DFT results

When Mg2PbI6 [C2/m] is calculated with rVV10, the formation enthalpy is -1.25 eV atom⁻¹.
When TiNi₂Al [P4/mmm, tetragonal] is calculated with r2SCAN+rVV10 (remark: doubtful: it includes the strain energy of another functional's geometry), the formation enthalpy is -0.52 eV atom⁻¹.
We ran GGA-PBEsol on Sr₂Zn₂In₂GaPb₃ [C2, monoclinic] and found that its formation enthalpy is -0.24 eV atom⁻¹.
When BaRu₂SiP [I4mm, tetragonal] is calculated with HSE06 hybrid DFT (remark: doubtful: it includes the strain energy of another functional's geometry), the formation enthalpy is -0.92 eV atom⁻¹.